Q: What does r²SCAN give for Er₂PdGa₃ in #8?
A: The phonon-limited resistivity at 300 K along the most conductive direction (r2SCAN, with any spin-orbit correction) is 33.68 μΩ-cm.

Task: estimate the r²SCAN result for Ti₆Ge₃As₂ in #72.
Answer: phonon-limited resistivity at 300 K along the most conductive direction (r2SCAN, with any spin-orbit correction) 103.49 μΩ-cm and phonon-limited mass resistivity at 300 K 1000.9 μΩ cm g/cm³

Task: estimate the r²SCAN result for Sc₃N₂S in #164 (spin-orbit: if heavy).
Answer: phonon-limited resistivity at 300 K along the most conductive direction (r2SCAN, with any spin-orbit correction) 11.71 μΩ-cm, resistivity anisotropy ρ_max/ρ_min (r2SCAN, with any spin-orbit correction) 5.55, r2SCAN Ziman electron-phonon resistivity at 77 K, SOC-corrected where applicable 0.62 μΩ-cm, r2SCAN phonon-limited temperature coefficient of resistivity α at 300 K with any correction for spin-orbit coupling 0.482 % per K, Drude relaxation time at 300 K (r2SCAN, with any spin-orbit correction) 20.8 fs and unscreened plasma frequency (r2SCAN, spin-orbit corrected where applicable) 3.82 eV

Task: estimate the r²SCAN result for Ca₂Rh₃P in #213 (spin-orbit: if heavy).
Answer: phonon-limited resistivity at 300 K along the most conductive direction (r2SCAN, with any spin-orbit correction) 57.25 μΩ-cm, resistivity anisotropy ρ_max/ρ_min (r2SCAN, with any spin-orbit correction) 1.00, r2SCAN Ziman electron-phonon resistivity at 77 K, SOC-corrected where applicable 8.75 μΩ-cm, phonon-limited temperature coefficient of resistivity α (300 K) 0.365 % per K, Drude relaxation time at 300 K (r2SCAN, with any spin-orbit correction) 12.9 fs and unscreened plasma frequency (r2SCAN, spin-orbit corrected where applicable) 2.57 eV